First-principles data

Y4Rh3Au (space group P4/mmm) was studied in r2SCAN, where its Pugh's ratio B/G equals 4.21.
Within r2SCAN, HfFeNi4 (space group F-43m) is found to have a Pugh's ratio B/G of 2.62.
IrMoSe4 (space group P1) was studied in r2SCAN+rVV10, where its Pugh's ratio B/G equals 1.84, its longitudinal wave velocity equals 3.25 km/s, its transverse sound velocity equals 1.82 km/s, its Debye velocity equals 2.03 km/s, its θ_Debye equals 217 K and its minimum lattice thermal conductivity equals 0.50 W/(m·K).
Within r2SCAN, SrIr6SiAs3 (space group P-6m2) is found to have a Pugh's ratio B/G of 3.97.
Within r2SCAN+rVV10, InBi4 (space group C2/m) is found to have a Pugh's ratio B/G of 5.22.
Within r2SCAN, La2Zn4Ga3Ge (space group P-4m2) is found to have a Pugh's ratio B/G of 2.31.
Within r2SCAN, Sr2Cu4GeP3 (space group P-4m2) is found to have a Pugh's ratio B/G of 2.28.